rev-vdW-DF2 predicts that Cu(CH3C(CH2)CH3) adsorbed on Al/Cu-terminated η2-CuAl(001) (axes b < c < a) has a shortest bond from adsorbate Cu to surface Al of 2.45 Å, a shortest bond from adsorbate Cu to surface Cu of 2.48 Å, a longest Cu-C bond length within the adsorbate of 2.16 Å and a longest C-C bond length within the adsorbate of 1.51 Å.